First-principles data

Co at the Σ27 (115)[1-10] symmetric tilt grain boundary in fcc Cu, substituting for Cu 2.6 Å from the boundary plane, one solute atom per 1.00 nm²
functional: DFT-r2SCAN
remark: this method missed its lab check
segregation energy from substitutional solution in bulk copper (negative when the solute is bound): 0.01 eV